DFT results

Crystal & Symmetry & Case & Method & Remark & Result \\
\hline
B6Si & R-3m & - & r²SCAN & - & density of states N(E) averaged over approximately E$_F$ ± 0.4 eV 0.098 states/eV per atom \\
LaZr$_2$Ni & P4/mmm & - & PET-OMat-S (machine-learned potential) & - & incompressibility 65 GPa \\
Ta$_2$CoRu$_5$ & I4/mmm & external pressure of 1.5 GPa & PBEsol+DMFT & - & largest persistent d-electron local moment in the paramagnet 0.337 μB; maximum equal-time d-shell moment 1.540 μB; quasiparticle mass renormalization 1.276 \\
Ti$_2$MoC$_2$ & Cm & - & TPSS & - & density of states N(E) averaged over approximately E$_F$ ± 0.4 eV 0.497 states/eV per atom \\
ScIn3AlN5 & R3m & +1% uniaxial strain along [1-100] & SevenNet-l3i5 (machine-learned potential) & without LO-TO splitting & ω$_{max}$(Γ) 702 cm-1 \\
InNbO$_4$ & Pnc2 & biaxial ε$_∥$ = -1.2%, (001) plane & HSE & - & computed lowest direct bandgap 5.046 eV \\
Li$_2$RbSeCl & I4mm & keeping the CsLi$_2$SeCl lattice & HSE & - & average nearest-neighbor distance 2.726 Å; average Rb-site bond length (20 nearest neighbors) 4.016 Å \\
La$_2$Ag$_3$AuSi$_4$ & C222 & external pressure of 1.5 GPa & HSE12 & - & volume 19.3 A^3/atom \\
GePb$_2$Te$_3$ & P$\bar{3}$m1 & - & CAM-B3LYP & without LO-TO splitting & ω$_{max}$(Γ) 142 cm-1 \\
NbPtAl$_2$ & P4/mmm & - & GGA-PBEsol & - & incompressibility 176 GPa \\
Mg$_2$PtGaO$_6$ & R3 & - & r2SCAN+D3(BJ)-ATM & - & formation enthalpy -1.87 eV per atom \\
CsRbCaBrI$_3$ & Imm2 & - & TPSS & - & volume 48.9 A^3/atom \\